rubidium bromide (space group Fm-3m), fixed RbI cell; RPBE; average electronic part of the relative permittivity: 2.108; mean long-wavelength refractive index: 1.452; signed birefringence (nε − nω): 0.000 [experimental value: unstrained RbBr (phase not stated): electronic permittivity 2.34 (4 K); unstrained RbBr (rocksalt, Fm-3m): refractive index 1.55 (single crystal)]
intermetallic Au3InSn4 (space group P-3m1); DFT (PBEsol); E_f: -0.1 eV/atom
MoRe3S4Te4 (space group R3m), -1.5% equibiaxial strain in (0001); SevenNet-l3i5 (machine-learned potential); E_strain: 2.190 meV atom⁻¹; mean biaxial stress (tension positive): -1.086 GPa
titanium tantalum niobium nitride (Ti2TaNbN4) (space group P2/m), at p = 8 GPa; PET-OMAD-S (machine-learned potential); average volume per atom: 10 Å³/atom
CaF2-type nickel disilicide; DFT (PBE); average DOS within approximately ±0.2 eV of the Fermi level: 0.304 states/eV per atom; avg. Fermi velocity vF: 6.820 10⁵ m/s
ZnSnO3 (space group C2/m), +2.4% uniaxial strain along [010]; DFT (PBE) (remark: doubtful: it includes the strain energy of another functional's geometry); E_strain: -2.833 meV atom⁻¹
NbVO5 (space group Cm); DFT (PBEsol); lattice parameter a: 12.30 Å; b: 3.701 Å; lattice constant c: 3.980 Å; D_calc: 4.104 g cm⁻³; mean nearest-neighbor separation: 1.770 Å; cell angle beta (conventional cell): 90.82 degrees
cobalt nickel boride (CoNiB2) (space group P4/mmm); DFT (PBE); softest optical mode frequency at q = 0 (negative if unstable): -87.30 cm^-1
ordered Ge0.75Si0.25 (space group P3m1); SCAN; calculated direct gap Eg,dir: 0.248 eV
pyrite-type ruthenium disulfide, at p = 3 GPa; B3LYP; calculated direct gap Eg,dir: 2.639 eV [experimental value: RuS2 (Pa-3) at ambient pressure: smallest direct gap 1.85 eV]
TiSiO4 (space group F-43m); MACE-MPA-0 (machine-learned potential) (remark: without LO-TO splitting); ω_max(Γ): 1008 cm^-1
yttrium gallium aluminum nitride (YGa2AlN4) (space group Pm), (001) biaxial strain, ε∥ = -2.4%, ε⊥ = 0; GLLB-SC; calculated bandgap: 3.4 eV